DFT results

Calculations on a neutral Al vacancy (site 2 of 2) in InGaAlP$_3$ (No. 156) (supercell size: 36 atoms) with PBEsol (remark: doubtful: the moment doesn't fit the electron count, so bands are partly filled on this k-mesh) yield a total spin magnetic moment of the cell of 1.375 μ_B and a maximum local spin moment of 0.148 μ_B.

With revPBE, we obtain for a Si substitutional on P (site 4 of 5) in In$_6$P$_5$Sb (No. 1) (sublattice concentration 1/15) (remark: doubtful: it includes the strain energy of another functional's geometry) a substitutional energy of 1.48 eV.